Calculated properties

V3C in P6322; r2SCAN; √⟨v_F²⟩: 2.38 10⁵ m/s; intraband plasma frequency for a-axis polarisation: 2.61 eV; plasma frequency ωp along b: 2.61 eV; plasma energy along the c direction: 3.80 eV
ScRh2Sn2 in Pmmn; r2SCAN; √⟨v_F²⟩: 5.95 10⁵ m/s; intraband plasma frequency for a-axis polarisation: 4.05 eV; plasma frequency ωp along b: 4.50 eV; plasma energy along the c direction: 2.59 eV
InSn4Bi in C2/m; r2SCAN; √⟨v_F²⟩: 12.52 10⁵ m/s; intraband plasma frequency for a-axis polarisation: 8.96 eV; plasma frequency ωp along b: 8.99 eV; plasma energy along the c direction: 7.27 eV
Ti3GaC2 in P63/mmc; r2SCAN; √⟨v_F²⟩: 4.71 10⁵ m/s; intraband plasma frequency for a-axis polarisation: 4.21 eV; plasma frequency ωp along b: 4.21 eV; plasma energy along the c direction: 1.85 eV